Computed values

We ran r2SCAN-D4//ωB97X-D3(BJ) on the gas-phase dissociative electron attachment e⁻ + MoH2F2 → MoH2F⁻ + F (remark: not checked against measurements; a ground state's spin is unsure) and found that its thermochemical threshold E_th(0 K) is 4.08 eV.
We ran PBE0-D3(BJ)//ωB97X-D3(BJ) on the gas-phase ion-pair formation e⁻ + CF3OCF=CF2 → CF3O⁻ + C2F3⁺ + e⁻ (parent molecule: perfluoro(methyl vinyl ether)) (remark: not checked against measurements; a ground state's spin is unsure) and found that its thermochemical threshold E_th(0 K) is 10.14 eV.
We ran ωB97M-V//ωB97X-D3(BJ) on the gas-phase dissociative electron attachment e⁻ + AlH2Me → AlHMe + H⁻ (remark: not checked against measurements) and found that its thermochemical threshold E_th(0 K) is 2.91 eV.
When the gas-phase ion-pair formation e⁻ + GeMe3(SiMe3) → GeMe2(SiMe3)⁺ + CH3⁻ + e⁻ is calculated with ωB97M-V//ωB97X-D3(BJ) (remark: not checked against measurements), the thermochemical threshold E_th(0 K) is 9.20 eV.
We ran r2SCAN-D4//ωB97X-D3(BJ) on the gas-phase dissociative ionization e⁻ + Ru(EtCp)Et(CO)2 → Ru(EtCp)(CO)2⁺ (rearranged) + C2H5 + 2 e⁻ (remark: not checked against measurements) and found that its thermochemical threshold E_th(0 K) is 8.80 eV.
When the gas-phase dissociative electron attachment e⁻ + W(OMe)2 → W(OMe) + OCH3⁻ is calculated with B2GP-PLYP-D3(BJ)//ωB97X-D3(BJ) (remark: not checked against measurements; a ground state's spin is unsure), the thermochemical threshold E_th(0 K) is 3.87 eV.
We ran PBE0-D3(BJ)//ωB97X-D3(BJ) on the gas-phase dissociative electron attachment e⁻ + MgCpBr → MgBr + Cp⁻ (remark: not checked against measurements) and found that its thermochemical threshold E_th(0 K) is 1.73 eV.
When the gas-phase dissociative ionization e⁻ + SiHMe → SiMe + H⁺ + 2 e⁻ is calculated with ωB97M-V//ωB97X-D3(BJ) (remark: not checked against measurements), the thermochemical threshold E_th(0 K) is 16.71 eV.